We ran HSE06 on ZnCdSi<sub>2</sub>As<sub>4</sub> (I-4) and found that its computed max. energy gap near E<sub>F</sub> is 1.711 eV and its computed energy gap between occupied and unoccupied states is 1.711 eV.